Calculated properties

crystal & symmetry & system & functional & result \\
\hline
Ni1 Pt1 Sb4 & P2/m & (110)-oriented surface, 6.3 Å thick & DFT-r2SCAN & average nearest-neighbor distance 2.526 Å; geometric slab thickness excluding atomic radii 4.200 Å; shortest interatomic distance 2.509 Å \\
Au2Zn2Al & Cmc21 & (010) surface, 13.7 Å film & DFT-PBEsol & vacuum work function 4.5 eV \\
Co5 Cu1 Ga4 & P4/mmm & (110)-oriented surface, 8.0 Å thick & HSEsol & calculated bandgap energy 0.0 eV \\
Ca1 Ge1 Sr1 & P31m & Ta at the Sr position, on 1 of 9 sublattice sites & DFT-r2SCAN & total spin magnetic moment of the cell 1 μB; maximum atom-resolved spin moment 0.129 μB \\